thermal atomic layer deposition of molybdenum on molybdenum (321) by alternating exposures to first Mo((CH₃)₃CN)2(N(CH₃)₂)2 and then B₂H₆ (doses: 10 Pa for 2 s then 100 Pa for 10 s, with 5 s purges) was studied in a mean-field microkinetic model on rev-vdW-DF2 (worse than guessing on published processes) (remark: this model missed its lab check; every site acts as a step edge in the model; the model has no sink for the precursor's carbon, so any that stays limits growth; saturation is unsure, as dense layers rebuild the surface; no growth of Mo, with solid B favoured; that may be false, as this functional puts deposition too far uphill), where its net growth per cycle (GPC) of Mo at 200 °C equals 0.00 atoms/nm², its net growth per cycle (GPC) of Mo at 300 °C equals 0.00 atoms/nm² and its net growth per cycle (GPC) of Mo at 400 °C equals 0.00 atoms/nm².